First-principles data

L12 TiPd3 (space group Pm-3m), (111) surface, 4.5 Å film by WC (remark: doubtful: it includes the strain energy of another functional's geometry) → surface energy γ 1.8 J/m2
Al₆As₅P (space group P31m, No. 157), (101̄0) surface, slab thickness = 12.0 Å by HSE06 → CBM depth below vacuum 3.7 eV
CuNiRu₂ (space group R3̄m, No. 166), (112̄0) surface, slab thickness = 6.5 Å by PBE → vacuum work function 4.2 eV
high-temperature tetragonal NbPO₅, neutral vacant P site, 28 atoms per supercell by HSEsol → calculated widest DOS gap near the Fermi level EF 1.723 eV, calculated gap between the highest occupied and lowest unoccupied levels 1.100 eV, net spin magnetic moment per cell 5 Bohr magnetons, maximum spin magnetic moment on a single atom 1.017 Bohr magnetons
ordered Ga₀.₅Al₀.₅As₀.₅Sb₀.₅ (space group P3m1, No. 156), O incorporated on the As sublattice (next to 4 Al), doped with 25% oxygen by LAK → net spin magnetic moment per cell 0.959 Bohr magnetons, maximum spin magnetic moment on a single atom 0.175 Bohr magnetons
KCsSiF₆ (space group F4̄3m, No. 216), (110) surface, slab thickness = 9.1 Å by PBEsol → mean NN distance 1.964 Å, distance between the top and bottom atomic planes of the slab 8.195 Å, minimum interatomic distance 1.688 Å
ordered K₀.₅Na₀.₅Au₂ (space group P6₃mc, No. 186) by PBEsol (remark: doubtful: it includes the strain energy of another functional's geometry) → enthalpy of formation -0.2 eV per atom
NiPS₃ (space group C2/m, No. 12), 2D form, thickness of 2 layers by PBE+D3(BJ) (remark: not the ground state; doubtful: the smearing may have much effect on the result) → magnetization M 0.4 μ_B/atom
zinc-blende AlP (space group F-43m), neutral Al-on-P antisite, 54-atom cell, P-rich by LDA (remark: doubtful: it includes the strain energy of another functional's geometry) → energy of formation 5.4 eV
2H-WS₂, 2D form, thickness of 3 layers by rev-vdW-DF2 → cleavage energy Ecl 0.4 J/m2
PbGe (space group F4̄3m, No. 216), neutral vacant Ge site, 32 atoms per supercell by PBE → avg. 1NN radial relaxation around the defect (+ outward, − inward) -0.430 Å, maximum host-atom displacement 0.430 Å
Nb₂TiHf₂C₂N₃ (space group Imm2, No. 44) by PBEsol → enthalpy of formation -1.4 eV per atom
ordered In₀.₅Ga₀.₂₅Al₀.₂₅As (space group Cm, No. 8), (010) surface, slab thickness = 6.3 Å by PET-OMAD-S (machine-learned potential) → surface energy γ 0.6 J/m2
ScInSiGeO7 (space group P1) by PBE → cell volume per atom 13 Å^3/atom
Mn3InC (space group Pm-3m) by WC → mean density of states in a window of roughly ±0.4 eV centred on EF 0.925 states/eV per atom, spin polarisation near the Fermi level -30.73 %, maximum spin magnetic moment on a single atom 1.377 Bohr magnetons
CuCdSe₂ (space group R3m, No. 160), (112̄0) surface, slab thickness = 6.0 Å by PBE → vacuum work function 5.5 eV